Relaxed structures from a DFT study of Mg at the coincidence interface of Ir(111) with bcc Ta(110)

They can include metastable forms and reference structures, such as a clean host or a free molecule. Learned potentials proposed many of the starting structures, and made any amorphous part.

A periodic cell (Ir71MgTa40), relaxed in r2SCAN with the first 22 atoms held:
112
Lattice="-4.078 7.0634 0 -6.7967 -7.0634 0 -0.947 -0.6161 22.7645" pbc="T T T"
Ta -8.378 -6.227 19.543
Ta -6.576 -2.019 19.515
Ta -7.019 0.836 19.543
Ta -5.216 5.044 19.515
Ta -5.884 -4.932 19.557
Ta -8.95 -3.5 19.553
Ta -9.434 -0.747 19.55
Ta -3.997 -0.747 19.55
Ta -4.524 2.131 19.557
Ta -7.591 3.563 19.553
Ir -7.077 -4.745 21.827
Ir -8.327 -2.372 21.829
Ir -5.56 -2.445 21.777
Ir -2.89 -2.372 21.829
Ir -2.92 2.25 21.818
Ir -8.357 2.25 21.818
Ir -5.717 2.318 21.827
Ir -4.201 4.618 21.777
Ir -7.022 -0.145 21.869
Ir -1.585 -0.145 21.869
Ir -9.772 0.006 21.919
Ir -4.335 0.006 21.919
Ir -7.444 -4.964 1.347
Ir -8.763 -2.604 1.337
Ir -6.059 -2.573 1.308
Ir -3.325 -2.604 1.333
Ir -10.142 -0.252 1.338
Ir -4.705 -0.248 1.342
Ir -6.075 2.102 1.34
Ir -4.699 4.489 1.312
Ir -7.457 -0.214 1.352
Ir -2.018 -0.213 1.35
Ir -8.807 2.158 1.369
Ir -3.376 2.156 1.357
Ir -7.422 -3.366 3.55
Ir -4.715 -3.36 3.543
Ir -6.076 -1.013 3.549
Ir -3.359 -1.021 3.546
Ir -7.451 1.348 3.542
Ir -1.995 1.349 3.544
Ir -6.065 3.692 3.548
Ir -4.719 6.048 3.55
Ir -6.082 -5.73 3.554
Ir -8.792 -1.02 3.552
Ir -4.721 1.335 3.554
Ir -3.355 3.705 3.554
Ir -6.067 -4.158 5.764
Ir -8.792 -4.15 5.763
Ir -10.155 -1.792 5.766
Ir -7.42 -1.789 5.772
Ir -4.719 -1.79 5.756
Ir -2.011 -1.796 5.772
Ir -3.36 0.545 5.75
Ir -8.793 0.55 5.765
Ir -6.083 0.55 5.77
Ir -0.656 0.556 5.764
Ir -7.434 2.913 5.769
Ir -4.715 2.891 5.774
Ir -7.445 -4.928 7.971
Ir -8.805 -2.56 7.972
Ir -6.072 -2.606 7.959
Ir -3.374 -2.558 7.97
Ir -7.491 -0.251 8.006
Ir -10.185 -0.208 7.986
Ir -1.983 -0.229 7.987
Ir -8.767 2.101 7.962
Ir -3.342 2.099 7.956
Ir -6.074 2.16 7.965
Ir -4.707 4.465 7.964
Mg -4.759 -0.206 8.061
Ir -4.703 -3.407 10.14
Ir -3.341 3.646 10.149
Ir -7.458 -3.294 10.202
Ir -7.376 1.32 10.228
Ir -1.976 1.317 10.232
Ir -6.09 3.787 10.215
Ir -6.113 -5.674 10.267
Ir -6.172 -1.073 10.31
Ir -8.904 -0.973 10.324
Ir -4.75 1.424 10.334
Ir -4.791 6.008 10.255
Ir -3.487 -0.964 10.353
Ta -7.414 -4.299 12.529
Ta -5 -2.715 12.541
Ta -10.917 0.034 12.53
Ta -5.472 0.036 12.548
Ta -8.558 1.479 12.514
Ta -3.112 1.48 12.54
Ta -6.059 2.769 12.542
Ta -3.646 4.354 12.538
Ta -7.867 -1.438 12.576
Ta -2.431 -1.434 12.572
Ta -5.924 -4.918 14.886
Ta -8.917 -3.499 14.858
Ta -6.458 -2.094 14.896
Ta -9.443 -0.675 14.902
Ta -4.004 -0.678 14.914
Ta -7.025 0.748 14.888
Ta -1.584 0.74 14.885
Ta -4.564 2.148 14.893
Ta -7.56 3.566 14.861
Ta -5.095 4.967 14.904
Ta -7.414 -4.205 17.193
Ta -4.994 -2.786 17.184
Ta -7.977 -1.366 17.188
Ta -2.538 -1.366 17.193
Ta -10.951 0.039 17.221
Ta -5.516 0.039 17.227
Ta -8.514 1.456 17.195
Ta -3.077 1.457 17.197
Ta -6.056 2.859 17.197
Ta -3.633 4.277 17.184

A periodic cell (Ir71MgTa40), relaxed in r2SCAN with the first 22 atoms held:
112
Lattice="-4.078 7.0634 0 -6.7967 -7.0634 0 -0.947 -0.6161 22.7645" pbc="T T T"
Ta -8.378 -6.227 19.543
Ta -6.576 -2.019 19.515
Ta -7.019 0.836 19.543
Ta -5.216 5.044 19.515
Ta -5.884 -4.932 19.557
Ta -8.95 -3.5 19.553
Ta -9.434 -0.747 19.55
Ta -3.997 -0.747 19.55
Ta -4.524 2.131 19.557
Ta -7.591 3.563 19.553
Ir -7.077 -4.745 21.827
Ir -8.327 -2.372 21.829
Ir -5.56 -2.445 21.777
Ir -2.89 -2.372 21.829
Ir -2.92 2.25 21.818
Ir -8.357 2.25 21.818
Ir -5.717 2.318 21.827
Ir -4.201 4.618 21.777
Ir -7.022 -0.145 21.869
Ir -1.585 -0.145 21.869
Ir -9.772 0.006 21.919
Ir -4.335 0.006 21.919
Ir -7.432 -4.971 1.34
Ir -8.761 -2.616 1.335
Ir -6.064 -2.587 1.321
Ir -10.138 -0.258 1.338
Ir -4.702 -0.261 1.333
Ir -6.074 2.091 1.338
Ir -4.692 4.481 1.31
Ir -3.318 -2.611 1.352
Ir -7.452 -0.221 1.357
Ir -2.014 -0.22 1.354
Ir -8.807 2.145 1.357
Ir -3.37 2.146 1.362
Ir -7.407 -3.381 3.538
Ir -3.35 -1.043 3.539
Ir -6.064 3.68 3.541
Ir -6.074 -5.743 3.554
Ir -4.707 -3.375 3.556
Ir -8.787 -1.039 3.552
Ir -6.069 -1.026 3.554
Ir -7.432 1.327 3.555
Ir -4.71 1.322 3.55
Ir -1.999 1.328 3.555
Ir -3.346 3.69 3.555
Ir -4.711 6.033 3.553
Ir -8.783 -4.167 5.758
Ir -6.068 -4.181 5.761
Ir -10.147 -1.827 5.777
Ir -7.424 -1.822 5.771
Ir -4.703 -1.814 5.767
Ir -1.987 -1.82 5.773
Ir -8.79 0.521 5.764
Ir -6.064 0.544 5.773
Ir -3.357 0.528 5.761
Ir -0.658 0.54 5.78
Ir -7.42 2.899 5.764
Ir -4.706 2.889 5.752
Ir -7.387 -4.946 7.981
Ir -8.785 -2.59 7.976
Ir -6.052 -2.637 7.962
Ir -3.352 -2.588 7.977
Ir -7.431 -0.257 8.007
Ir -1.99 -0.279 8.009
Ir -10.178 -0.24 7.981
Ir -4.744 -0.245 7.974
Mg -3.322 2.048 8.008
Ir -8.767 2.066 7.956
Ir -6.096 2.102 7.975
Ir -4.679 4.427 7.956
Ir -4.662 -3.472 10.173
Ir -7.425 -3.344 10.19
Ir -3.429 -1.023 10.249
Ir -3.301 3.539 10.207
Ir -6.04 3.722 10.177
Ir -6.058 -5.729 10.263
Ir -6.098 -1.1 10.253
Ir -8.866 -1.036 10.258
Ir -7.351 1.262 10.3
Ir -4.718 1.33 10.29
Ir -1.879 1.25 10.346
Ir -4.721 5.958 10.254
Ta -6.89 -6.943 12.532
Ta -5.003 -2.654 12.528
Ta -2.433 -1.389 12.545
Ta -5.521 0.106 12.531
Ta -8.567 1.535 12.541
Ta -3.134 1.534 12.545
Ta -6.059 2.835 12.544
Ta -3.635 4.428 12.521
Ta -7.425 -4.219 12.554
Ta -7.869 -1.379 12.553
Ta -5.928 -4.873 14.896
Ta -8.931 -3.447 14.862
Ta -6.467 -2.048 14.891
Ta -9.452 -0.63 14.889
Ta -4.011 -0.629 14.889
Ta -7.027 0.789 14.898
Ta -1.591 0.79 14.901
Ta -4.572 2.199 14.892
Ta -7.566 3.612 14.861
Ta -5.112 5.021 14.894
Ta -7.417 -4.181 17.197
Ta -4.997 -2.761 17.181
Ta -7.98 -1.343 17.188
Ta -2.544 -1.343 17.187
Ta -10.957 0.058 17.221
Ta -5.52 0.058 17.223
Ta -8.517 1.479 17.197
Ta -3.081 1.48 17.195
Ta -6.059 2.882 17.195
Ta -3.639 4.303 17.182

A periodic cell (Ir71MgTa40), relaxed in r2SCAN with the first 22 atoms held:
112
Lattice="-4.078 7.0634 0 -6.7967 -7.0634 0 -0.947 -0.6161 22.7645" pbc="T T T"
Ta -8.378 -6.227 19.543
Ta -6.576 -2.019 19.515
Ta -7.019 0.836 19.543
Ta -5.216 5.044 19.515
Ta -5.884 -4.932 19.557
Ta -8.95 -3.5 19.553
Ta -9.434 -0.747 19.55
Ta -3.997 -0.747 19.55
Ta -4.524 2.131 19.557
Ta -7.591 3.563 19.553
Ir -7.077 -4.745 21.827
Ir -8.327 -2.372 21.829
Ir -5.56 -2.445 21.777
Ir -2.89 -2.372 21.829
Ir -2.92 2.25 21.818
Ir -8.357 2.25 21.818
Ir -5.717 2.318 21.827
Ir -4.201 4.618 21.777
Ir -7.022 -0.145 21.869
Ir -1.585 -0.145 21.869
Ir -9.772 0.006 21.919
Ir -4.335 0.006 21.919
Ir -7.431 -4.96 1.346
Ir -8.754 -2.606 1.335
Ir -6.052 -2.574 1.311
Ir -3.326 -2.609 1.343
Ir -10.134 -0.248 1.335
Ir -4.698 -0.247 1.339
Ir -6.072 2.101 1.342
Ir -4.688 4.491 1.325
Ir -7.45 -0.213 1.355
Ir -2.015 -0.211 1.351
Ir -8.805 2.154 1.355
Ir -3.369 2.154 1.354
Ir -4.692 -3.35 3.541
Ir -3.347 3.711 3.54
Ir -4.71 6.043 3.538
Ir -6.071 -5.728 3.551
Ir -7.412 -3.372 3.552
Ir -8.783 -1.022 3.553
Ir -6.068 -1.016 3.551
Ir -3.344 -1.017 3.553
Ir -7.433 1.342 3.555
Ir -4.708 1.337 3.553
Ir -1.992 1.343 3.553
Ir -6.055 3.691 3.553
Ir -7.432 -6.507 5.76
Ir -8.777 -4.156 5.761
Ir -6.056 -4.157 5.753
Ir -10.141 -1.794 5.766
Ir -7.42 -1.815 5.779
Ir -4.702 -1.795 5.768
Ir -1.977 -1.803 5.77
Ir -8.798 0.545 5.775
Ir -6.072 0.555 5.77
Ir -3.333 0.551 5.769
Ir -7.423 2.91 5.76
Ir -4.69 2.912 5.761
Mg -7.42 -4.92 8.033
Ir -8.776 -2.559 7.976
Ir -6.033 -2.594 7.962
Ir -3.357 -2.58 7.975
Ir -10.166 -0.211 7.974
Ir -7.443 -0.24 8.008
Ir -4.721 -0.204 7.983
Ir -2.009 -0.249 7.999
Ir -8.731 2.102 7.956
Ir -6.056 2.146 7.975
Ir -3.357 2.081 7.959
Ir -4.662 4.466 7.962
Ir -4.667 -3.432 10.148
Ir -3.274 3.627 10.142
Ir -6.111 -1.04 10.24
Ir -6.045 3.783 10.212
Ir -4.745 6.032 10.222
Ir -6.076 -5.665 10.318
Ir -7.408 -3.254 10.274
Ir -8.873 -0.972 10.302
Ir -3.438 -0.984 10.287
Ir -7.366 1.322 10.261
Ir -1.924 1.324 10.303
Ir -4.716 1.392 10.281
Ta -5.045 -2.717 12.527
Ta -10.965 0.018 12.543
Ta -5.53 0.039 12.532
Ta -8.586 1.461 12.535
Ta -3.156 1.467 12.538
Ta -6.097 2.766 12.535
Ta -3.69 4.34 12.518
Ta -7.448 -4.322 12.554
Ta -7.898 -1.451 12.573
Ta -2.466 -1.444 12.562
Ta -5.942 -4.923 14.899
Ta -8.952 -3.506 14.86
Ta -6.484 -2.1 14.893
Ta -9.468 -0.681 14.905
Ta -4.034 -0.677 14.898
Ta -7.049 0.739 14.887
Ta -1.61 0.741 14.891
Ta -4.597 2.143 14.895
Ta -7.59 3.562 14.86
Ta -5.126 4.966 14.889
Ta -7.428 -4.206 17.198
Ta -5.007 -2.786 17.183
Ta -7.991 -1.37 17.19
Ta -2.553 -1.367 17.189
Ta -10.965 0.036 17.224
Ta -5.528 0.035 17.222
Ta -8.526 1.455 17.197
Ta -3.09 1.456 17.197
Ta -6.068 2.859 17.194
Ta -3.647 4.277 17.182

A periodic cell (Ir71MgTa40), relaxed in r2SCAN with the first 22 atoms held:
112
Lattice="-4.078 7.0634 0 -6.7967 -7.0634 0 -0.947 -0.6161 22.7645" pbc="T T T"
Ta -8.378 -6.227 19.543
Ta -6.576 -2.019 19.515
Ta -7.019 0.836 19.543
Ta -5.216 5.044 19.515
Ta -5.884 -4.932 19.557
Ta -8.95 -3.5 19.553
Ta -9.434 -0.747 19.55
Ta -3.997 -0.747 19.55
Ta -4.524 2.131 19.557
Ta -7.591 3.563 19.553
Ir -7.077 -4.745 21.827
Ir -8.327 -2.372 21.829
Ir -5.56 -2.445 21.777
Ir -2.89 -2.372 21.829
Ir -2.92 2.25 21.818
Ir -8.357 2.25 21.818
Ir -5.717 2.318 21.827
Ir -4.201 4.618 21.777
Ir -7.022 -0.145 21.869
Ir -1.585 -0.145 21.869
Ir -9.772 0.006 21.919
Ir -4.335 0.006 21.919
Ir -7.423 -4.965 1.342
Ir -8.748 -2.612 1.335
Ir -6.043 -2.58 1.311
Ir -3.312 -2.613 1.334
Ir -10.132 -0.256 1.336
Ir -6.066 2.097 1.337
Ir -4.686 4.484 1.317
Ir -7.451 -0.221 1.359
Ir -4.685 -0.249 1.352
Ir -2.002 -0.218 1.355
Ir -8.797 2.151 1.36
Ir -3.359 2.153 1.356
Ir -8.763 -1.026 3.539
Ir -3.342 -1.028 3.543
Ir -4.698 1.321 3.538
Ir -6.038 3.684 3.55
Ir -6.058 -5.738 3.553
Ir -7.402 -3.381 3.554
Ir -4.687 -3.366 3.556
Ir -6.058 -1.026 3.553
Ir -7.417 1.337 3.555
Ir -1.981 1.334 3.557
Ir -3.331 3.698 3.555
Ir -4.695 6.038 3.554
Ir -7.418 -6.534 5.781
Ir -8.777 -4.162 5.778
Ir -6.041 -4.173 5.764
Ir -10.121 -1.807 5.76
Ir -7.408 -1.813 5.765
Ir -4.681 -1.799 5.765
Ir -1.967 -1.814 5.761
Ir -8.768 0.529 5.767
Ir -6.054 0.543 5.772
Ir -3.332 0.532 5.768
Ir -7.387 2.904 5.772
Ir -4.686 2.892 5.758
Ir -7.41 -4.94 7.983
Ir -8.723 -2.582 7.982
Ir -6.013 -2.622 7.958
Ir -3.356 -2.594 7.973
Ir -7.426 -0.26 8.003
Ir -1.986 -0.251 7.998
Ir -10.14 -0.213 7.976
Ir -4.705 -0.218 7.978
Ir -8.735 2.091 7.964
Ir -6.044 2.131 7.976
Ir -3.304 2.076 7.965
Mg -4.649 4.457 7.991
Ir -4.61 -3.465 10.18
Ir -7.35 -3.325 10.214
Ir -6.069 -1.079 10.24
Ir -3.385 -1.015 10.247
Ir -4.687 1.371 10.249
Ir -3.227 3.59 10.215
Ir -5.98 3.753 10.237
Ir -6.048 -5.711 10.262
Ir -8.848 -1.022 10.252
Ir -7.33 1.281 10.291
Ir -1.882 1.278 10.29
Ir -4.701 5.975 10.259
Ta -6.944 -6.991 12.53
Ta -7.494 -4.273 12.547
Ta -5.079 -2.71 12.528
Ta -5.56 0.062 12.524
Ta -8.621 1.467 12.533
Ta -3.174 1.475 12.53
Ta -6.155 2.78 12.543
Ta -3.746 4.361 12.531
Ta -7.922 -1.436 12.554
Ta -2.5 -1.43 12.566
Ta -5.968 -4.91 14.891
Ta -8.976 -3.485 14.862
Ta -6.509 -2.084 14.89
Ta -9.492 -0.663 14.885
Ta -4.055 -0.664 14.895
Ta -7.065 0.754 14.887
Ta -1.632 0.755 14.893
Ta -4.608 2.156 14.885
Ta -7.616 3.575 14.871
Ta -5.153 4.978 14.894
Ta -7.438 -4.201 17.195
Ta -5.018 -2.781 17.182
Ta -8.001 -1.362 17.187
Ta -2.563 -1.362 17.191
Ta -10.974 0.04 17.219
Ta -5.538 0.041 17.22
Ta -8.535 1.462 17.194
Ta -3.099 1.462 17.195
Ta -6.077 2.863 17.197
Ta -3.657 4.284 17.181

A periodic cell (Ir71MgTa40), relaxed in r2SCAN with the first 22 atoms held:
112
Lattice="-4.078 7.0634 0 -6.7967 -7.0634 0 -0.947 -0.6161 22.7645" pbc="T T T"
Ta -8.378 -6.227 19.543
Ta -6.576 -2.019 19.515
Ta -7.019 0.836 19.543
Ta -5.216 5.044 19.515
Ta -5.884 -4.932 19.557
Ta -8.95 -3.5 19.553
Ta -9.434 -0.747 19.55
Ta -3.997 -0.747 19.55
Ta -4.524 2.131 19.557
Ta -7.591 3.563 19.553
Ir -7.077 -4.745 21.827
Ir -8.327 -2.372 21.829
Ir -5.56 -2.445 21.777
Ir -2.89 -2.372 21.829
Ir -2.92 2.25 21.818
Ir -8.357 2.25 21.818
Ir -5.717 2.318 21.827
Ir -4.201 4.618 21.777
Ir -7.022 -0.145 21.869
Ir -1.585 -0.145 21.869
Ir -9.772 0.006 21.919
Ir -4.335 0.006 21.919
Ir -8.763 -2.614 1.333
Ir -6.055 -2.58 1.31
Ir -3.325 -2.613 1.337
Ir -10.141 -0.26 1.334
Ir -4.702 -0.258 1.336
Ir -6.079 2.095 1.34
Ir -4.698 4.484 1.314
Ir -7.431 -4.963 1.354
Ir -7.455 -0.221 1.356
Ir -2.017 -0.222 1.353
Ir -8.808 2.148 1.355
Ir -3.378 2.145 1.362
Ir -6.084 -5.739 3.542
Ir -7.423 -3.388 3.538
Ir -8.792 -1.033 3.549
Ir -6.078 -1.028 3.549
Ir -4.709 1.329 3.538
Ir -4.71 -3.371 3.553
Ir -3.358 -1.034 3.551
Ir -7.44 1.329 3.554
Ir -2.003 1.327 3.557
Ir -6.063 3.677 3.552
Ir -3.35 3.696 3.557
Ir -4.716 6.037 3.552
Ir -8.785 -4.167 5.77
Ir -6.07 -4.175 5.765
Ir -10.141 -1.801 5.773
Ir -7.437 -1.813 5.76
Ir -4.733 -1.81 5.777
Ir -1.998 -1.818 5.765
Ir -8.794 0.526 5.759
Ir -6.081 0.538 5.753
Ir -3.365 0.523 5.758
Ir -0.645 0.546 5.766
Ir -7.433 2.88 5.781
Ir -4.709 2.888 5.764
Ir -7.421 -4.938 7.982
Ir -8.823 -2.598 7.973
Ir -6.052 -2.632 7.958
Ir -3.382 -2.597 7.983
Ir -2.018 -0.266 8.002
Ir -10.215 -0.241 7.978
Ir -4.713 -0.223 7.969
Ir -8.769 2.067 7.956
Ir -6.064 2.126 7.973
Ir -3.347 2.062 7.959
Ir -4.692 4.446 7.96
Mg -7.448 -0.277 8.066
Ir -6.073 -5.722 10.24
Ir -4.692 -3.47 10.18
Ir -7.449 -3.293 10.184
Ir -4.747 1.328 10.246
Ir -3.346 3.591 10.165
Ir -6.085 3.74 10.193
Ir -6.1 -1.105 10.309
Ir -8.928 -1.048 10.345
Ir -3.453 -1.038 10.287
Ir -7.371 1.273 10.341
Ir -1.932 1.277 10.268
Ir -4.766 5.973 10.253
Ta -7.404 -4.241 12.529
Ta -4.984 -2.643 12.544
Ta -10.932 0.101 12.527
Ta -3.112 1.543 12.526
Ta -6.05 2.83 12.546
Ta -3.623 4.413 12.528
Ta -7.835 -1.372 12.573
Ta -2.418 -1.381 12.562
Ta -5.478 0.116 12.553
Ta -8.565 1.543 12.556
Ta -5.924 -4.87 14.895
Ta -8.91 -3.452 14.851
Ta -6.452 -2.05 14.901
Ta -9.438 -0.629 14.893
Ta -3.994 -0.631 14.903
Ta -7.014 0.791 14.908
Ta -1.577 0.79 14.891
Ta -4.556 2.193 14.89
Ta -7.554 3.61 14.866
Ta -5.094 5.013 14.893
Ta -7.413 -4.182 17.194
Ta -4.989 -2.763 17.187
Ta -7.975 -1.344 17.189
Ta -2.534 -1.344 17.188
Ta -10.951 0.06 17.222
Ta -5.512 0.059 17.227
Ta -8.513 1.479 17.199
Ta -3.073 1.478 17.195
Ta -6.051 2.881 17.196
Ta -3.63 4.3 17.18

A periodic cell (Ir71MgTa40), relaxed in r2SCAN with the first 22 atoms held:
112
Lattice="-4.078 7.0634 0 -6.7967 -7.0634 0 -0.947 -0.6161 22.7645" pbc="T T T"
Ta -8.378 -6.227 19.543
Ta -6.576 -2.019 19.515
Ta -7.019 0.836 19.543
Ta -5.216 5.044 19.515
Ta -5.884 -4.932 19.557
Ta -8.95 -3.5 19.553
Ta -9.434 -0.747 19.55
Ta -3.997 -0.747 19.55
Ta -4.524 2.131 19.557
Ta -7.591 3.563 19.553
Ir -7.077 -4.745 21.827
Ir -8.327 -2.372 21.829
Ir -5.56 -2.445 21.777
Ir -2.89 -2.372 21.829
Ir -2.92 2.25 21.818
Ir -8.357 2.25 21.818
Ir -5.717 2.318 21.827
Ir -4.201 4.618 21.777
Ir -7.022 -0.145 21.869
Ir -1.585 -0.145 21.869
Ir -9.772 0.006 21.919
Ir -4.335 0.006 21.919
Ir -7.437 -4.958 1.34
Ir -8.764 -2.605 1.34
Ir -6.058 -2.575 1.309
Ir -3.327 -2.606 1.336
Ir -10.14 -0.25 1.336
Ir -4.71 -0.252 1.343
Ir -6.079 2.104 1.344
Ir -4.7 4.488 1.309
Ir -7.457 -0.211 1.354
Ir -2.014 -0.208 1.366
Ir -8.813 2.155 1.359
Ir -3.376 2.157 1.354
Ir -7.426 -3.371 3.547
Ir -6.071 -1.01 3.539
Ir -2.008 1.334 3.545
Ir -6.064 3.694 3.55
Ir -4.726 6.051 3.539
Ir -6.081 -5.727 3.554
Ir -4.715 -3.358 3.554
Ir -8.796 -1.022 3.553
Ir -3.36 -1.025 3.553
Ir -7.444 1.341 3.559
Ir -4.721 1.34 3.555
Ir -3.351 3.708 3.55
Ir -8.794 -4.153 5.756
Ir -6.083 -4.153 5.771
Ir -10.159 -1.797 5.76
Ir -7.432 -1.802 5.756
Ir -4.725 -1.794 5.763
Ir -1.992 -1.793 5.764
Ir -8.803 0.524 5.78
Ir -3.359 0.54 5.77
Ir -6.09 0.554 5.772
Ir -0.653 0.555 5.772
Ir -7.433 2.912 5.767
Ir -4.699 2.914 5.766
Ir -7.437 -4.912 7.964
Ir -6.022 -2.595 7.959
Ir -3.365 -2.561 7.978
Mg -8.801 -2.544 8.009
Ir -10.189 -0.195 7.982
Ir -7.45 -0.222 8.007
Ir -4.758 -0.221 7.982
Ir -2.006 -0.232 8.008
Ir -8.785 2.094 7.965
Ir -3.353 2.09 7.955
Ir -6.063 2.153 7.976
Ir -4.727 4.456 7.96
Ir -4.693 -3.434 10.164
Ir -7.466 -3.279 10.238
Ir -6.156 -1.066 10.249
Ir -7.386 1.332 10.244
Ir -1.953 1.343 10.226
Ir -3.33 3.642 10.185
Ir -6.088 3.78 10.218
Ir -4.759 6.003 10.239
Ir -6.107 -5.671 10.269
Ir -3.464 -0.984 10.305
Ir -4.745 1.387 10.264
Ir -8.902 -0.955 10.374
Ta -7.407 -4.297 12.531
Ta -4.995 -2.704 12.541
Ta -10.929 0.034 12.533
Ta -5.484 0.045 12.521
Ta -8.564 1.483 12.525
Ta -3.119 1.482 12.524
Ta -6.064 2.775 12.537
Ta -3.642 4.355 12.546
Ta -7.862 -1.437 12.595
Ta -2.436 -1.425 12.565
Ta -5.924 -4.912 14.892
Ta -8.917 -3.498 14.859
Ta -6.456 -2.09 14.899
Ta -9.45 -0.669 14.908
Ta -4.008 -0.67 14.9
Ta -7.024 0.747 14.881
Ta -1.588 0.749 14.885
Ta -4.564 2.151 14.884
Ta -7.562 3.567 14.862
Ta -5.105 4.974 14.891
Ta -7.416 -4.203 17.196
Ta -4.993 -2.784 17.184
Ta -7.979 -1.364 17.19
Ta -2.542 -1.364 17.189
Ta -10.954 0.042 17.224
Ta -5.516 0.041 17.221
Ta -8.515 1.458 17.196
Ta -3.079 1.459 17.195
Ta -6.057 2.861 17.193
Ta -3.636 4.281 17.182

A periodic cell (Ir71MgTa40), relaxed in r2SCAN with the first 22 atoms held:
112
Lattice="-4.078 7.0634 0 -6.7967 -7.0634 0 -0.947 -0.6161 22.7645" pbc="T T T"
Ta -8.378 -6.227 19.543
Ta -6.576 -2.019 19.515
Ta -7.019 0.836 19.543
Ta -5.216 5.044 19.515
Ta -5.884 -4.932 19.557
Ta -8.95 -3.5 19.553
Ta -9.434 -0.747 19.55
Ta -3.997 -0.747 19.55
Ta -4.524 2.131 19.557
Ta -7.591 3.563 19.553
Ir -7.077 -4.745 21.827
Ir -8.327 -2.372 21.829
Ir -5.56 -2.445 21.777
Ir -2.89 -2.372 21.829
Ir -2.92 2.25 21.818
Ir -8.357 2.25 21.818
Ir -5.717 2.318 21.827
Ir -4.201 4.618 21.777
Ir -7.022 -0.145 21.869
Ir -1.585 -0.145 21.869
Ir -9.772 0.006 21.919
Ir -4.335 0.006 21.919
Ir -7.427 -4.969 1.339
Ir -8.752 -2.613 1.339
Ir -6.047 -2.581 1.311
Ir -3.314 -2.613 1.337
Ir -10.131 -0.257 1.338
Ir -4.694 -0.257 1.338
Ir -6.066 2.096 1.341
Ir -4.688 4.482 1.314
Ir -7.446 -0.22 1.355
Ir -2.011 -0.22 1.354
Ir -8.8 2.149 1.355
Ir -3.362 2.147 1.358
Ir -6.057 -5.739 3.546
Ir -7.401 -3.382 3.546
Ir -6.058 -1.029 3.545
Ir -4.699 6.035 3.545
Ir -4.692 -3.369 3.552
Ir -8.775 -1.034 3.553
Ir -3.337 -1.034 3.55
Ir -7.425 1.332 3.551
Ir -4.705 1.325 3.554
Ir -1.983 1.333 3.553
Ir -6.046 3.681 3.551
Ir -3.336 3.695 3.551
Ir -7.43 -6.519 5.745
Ir -8.77 -4.176 5.744
Ir -6.051 0.546 5.747
Ir -6.042 -4.178 5.767
Ir -10.129 -1.808 5.766
Ir -7.405 -1.819 5.764
Ir -4.689 -1.811 5.767
Ir -1.967 -1.816 5.773
Ir -8.771 0.525 5.765
Ir -3.337 0.527 5.756
Ir -7.408 2.894 5.771
Ir -4.687 2.893 5.767
Ir -7.409 -4.935 7.974
Ir -8.769 -2.612 7.954
Ir -6.021 -2.624 7.966
Ir -3.327 -2.589 7.983
Ir -7.397 -0.254 7.968
Ir -1.98 -0.25 8
Ir -10.165 -0.223 7.957
Ir -4.717 -0.226 7.974
Ir -8.751 2.055 7.978
Ir -6.049 2.122 7.989
Ir -3.311 2.073 7.964
Ir -4.642 4.443 7.975
Mg -8.902 -0.976 10.09
Ir -4.623 -3.465 10.176
Ir -7.38 -3.292 10.203
Ir -6.048 -1.082 10.23
Ir -3.291 3.607 10.196
Ir -6.023 3.739 10.218
Ir -6.076 -5.668 10.287
Ir -3.408 -1 10.281
Ir -7.361 1.249 10.332
Ir -4.715 1.341 10.27
Ir -1.891 1.301 10.273
Ir -4.777 5.977 10.268
Ta -6.958 -6.971 12.523
Ta -5.074 -2.7 12.525
Ta -5.569 0.065 12.543
Ta -3.167 1.478 12.528
Ta -3.714 4.37 12.541
Ta -7.496 -4.233 12.551
Ta -7.903 -1.404 12.574
Ta -2.493 -1.44 12.58
Ta -8.619 1.504 12.55
Ta -6.108 2.788 12.557
Ta -5.976 -4.897 14.895
Ta -8.972 -3.476 14.872
Ta -6.521 -2.065 14.877
Ta -9.484 -0.652 14.882
Ta -4.049 -0.657 14.903
Ta -7.064 0.769 14.907
Ta -1.632 0.763 14.899
Ta -4.599 2.161 14.9
Ta -7.606 3.586 14.867
Ta -5.142 4.99 14.902
Ta -7.439 -4.195 17.199
Ta -5.023 -2.773 17.177
Ta -8.001 -1.352 17.189
Ta -2.563 -1.361 17.195
Ta -10.971 0.046 17.221
Ta -5.534 0.047 17.225
Ta -8.535 1.472 17.199
Ta -3.094 1.466 17.199
Ta -6.076 2.865 17.2
Ta -3.654 4.288 17.186
